Calculated properties

DFT (PBE) predicts that the (010) facet of TaTi (space group Cmmm, #65) (d_slab = 18.6 Å) has an average nearest-neighbor distance ⟨d_NN⟩ of 2.778 angstrom, a slab thickness between the outermost nuclei of 16.16 angstrom and a shortest interatomic distance d_min of 2.723 angstrom. DFT (PBEsol) predicts that the (110) surface of rock-salt AgCl (space group Fm-3m) (3.8 Å film) has an average nearest-neighbor distance ⟨d_NN⟩ of 2.536 angstrom, a slab thickness between the outermost nuclei of 2.267 angstrom and a shortest interatomic distance d_min of 2.536 angstrom.